First-principles data

GB diffusion of H in the Σ5 (210)[001] symmetric tilt GB of fcc Rh / r2SCAN (remark: this method missed its lab check) / energy of the segregated solute minus that at its most stable site in bulk Rh -0.46 eV